1. clean (110) surface of NiAl, surface Al atom (bonded to 6 Ni and 2 Al, and to N of the adsorbate; 0.2 Å above the adsorbate-free surface's top heavy atom) beside intact adsorbed HNEtMe, coverage 1.08 per nm²: r2SCAN+rVV10 shortest bond length Al-Ni 2.50 Å, longest bond length Al-Ni 2.73 Å, shortest bond length Al-Al 2.87 Å, longest bond length Al-Al 2.90 Å, bond length Al-N (to the adsorbate) 2.11 Å